Calculated properties

formula  system  method  remark  thermochemical threshold Eth(0 K) [eV]
gas-phase dissociative electron attachment e⁻ + TeMe(vinyl) → Te(vinyl) + CH3⁻  -  B2GP-PLYP-D3(BJ)//ωB97X-D3(BJ)  not checked against measurements  2.23
the gas-phase dissociative electron attachment e⁻ + SnF4(NMe3) → SnF3(NMe3) + F⁻  -  PBE0-D3(BJ)//ωB97X-D3(BJ)  not checked against measurements  1.42
gas-phase dissociative electron attachment e⁻ + EtCp → C5H4 (SMILES [C]1C=CC=C1) + C2H5⁻  parent molecule: ethylcyclopentadienyl radical  B2GP-PLYP-D3(BJ)//ωB97X-D3(BJ)  not checked against measurements  4.72
the gas-phase dissociative ionization e⁻ + InMe(SiMe3) → In(SiMe3)⁺ + CH3 + 2 e⁻  -  PBE0-D3(BJ)//ωB97X-D3(BJ)  not checked against measurements  7.64
the gas-phase ion-pair formation e⁻ + TiCl(NH2)2 → Ti(NH2)2⁺ + Cl⁻ + e⁻  -  PBE0-D3(BJ)//ωB97X-D3(BJ)  not checked against measurements  7.82
formation of the Si(NCO)⁺/F⁻ ion pair in electron collisions with free SiF(NCO) molecules  -  r2SCAN-D4//ωB97X-D3(BJ)  not checked against measurements  10.03
gas-phase negative ion formation via e⁻ + (CF₃)₂CHOH → CF₃CH(CF₂)OH + F⁻  parent molecule: hexafluoroisopropanol  B2GP-PLYP-D3(BJ)//ωB97X-D3(BJ)  not checked against measurements  1.86
gas-phase S⁺ formation via e⁻ + IrS → Ir + S⁺ + 2e⁻  -  CCSD(T)//ωB97X-D3(BJ)  not checked against measurements; some of this molecule's thresholds have a large triples correction; includes a large, rough spin-orbit shift  14.46
gas-phase ion-pair formation e⁻ + Ni(dmap)2 → Ni(dmap)⁻ + dmap⁺ (rearranged) + e⁻  dmap: 1-dimethylamino-2-propoxo  B2GP-PLYP-D3(BJ)//ωB97X-D3(BJ)  not checked against measurements; a ground state's spin is unsure; an electronic state is unsure  9.50
gas-phase dissociative ionization e⁻ + SeMe(NHMe) → SeMe + NHMe⁺ (rearranged) + 2 e⁻  -  r2SCAN-D4//ωB97X-D3(BJ)  not checked against measurements  8.22
gas-phase dissociative ionization e⁻ + GaMe2(NSi2H6) → GaMe2 + NSi2H6⁺ (rearranged) + 2 e⁻  -  CCSD(T)//ωB97X-D3(BJ)  not checked against measurements  10.22
the gas-phase dissociative electron attachment e⁻ + SnMeF2 → SnF2 + CH3⁻  -  B2GP-PLYP-D3(BJ)//ωB97X-D3(BJ)  not checked against measurements  0.72
gas-phase dissociative ionization e⁻ + tBu-dad → (CH3)3CNCHCNC(CH3)3 + H⁺ + 2 e⁻  parent molecule: 1,4-di-tert-butyl-1,4-diazabutadiene  B2GP-PLYP-D3(BJ)//ωB97X-D3(BJ)  this method's mean absolute error is over its lab check's limit  17.56
the gas-phase dissociative electron attachment e⁻ + BCl2(NMe3) → BCl2⁻ + NMe3  -  B2GP-PLYP-D3(BJ)//ωB97X-D3(BJ)  not checked against measurements  0.22
gas-phase DEA channel RhCl(CO)₃ + e⁻ → RhCl(CO)₂⁻ + CO  -  B2GP-PLYP-D3(BJ)//ωB97X-D3(BJ)  not checked against measurements  -1.05
gas-phase dissociative ionization e⁻ + BMe2(NCO) → BMe(NCO) + CH3⁺ + 2 e⁻  -  PBE0-D3(BJ)//ωB97X-D3(BJ)  not checked against measurements  14.23
the gas-phase dissociative electron attachment e⁻ + SbCl3(OH2) → SbCl2(OH2)⁻ (as loosely held pieces) + Cl  -  ωB97M-V//ωB97X-D3(BJ)  not checked against measurements; a ground state's spin is unsure  1.34
gas-phase dissociative ionization e⁻ + AuMe → Au⁺ + CH3 + 2 e⁻  -  ωB97M-V//ωB97X-D3(BJ)  not checked against measurements; unsure, as CCSD(T) disagrees  11.41
gas-phase negative-ion formation process RuH + e⁻ → H + Ru⁻  -  ωB97M-V//ωB97X-D3(BJ)  not checked against measurements; an atom's spin-orbit lowering may be too small  1.79
gas-phase dissociative electron attachment e⁻ + GeCl3(Me-amd) → GeCl3 + Me-amd⁻  Me-amd: N,N'-dimethylacetamidinato  ωB97M-V//ωB97X-D3(BJ)  not checked against measurements  1.62
gas-phase dissociative ionization e⁻ + Rh(CO)(CNMe) → Rh(CO)⁺ + CNMe + 2 e⁻  CNMe: methyl isocyanide  CCSD(T)//ωB97X-D3(BJ)  not checked against measurements  9.71
gas-phase reaction e + GaF₂(NH₂) → GaF(NH₂) + F⁺ + 2e  -  r2SCAN-D4//ωB97X-D3(BJ)  not checked against measurements  22.84
gas-phase dissociative electron attachment e⁻ + Co(CO)(NO)(SMe2) → Co(CO)(NO)⁻ + Me2S  -  r2SCAN-D4//ωB97X-D3(BJ)  not checked against measurements  -0.04
gas-phase dissociative electron attachment e⁻ + AuMe3 → AuMe2 + CH3⁻  -  B2GP-PLYP-D3(BJ)//ωB97X-D3(BJ)  not checked against measurements  1.75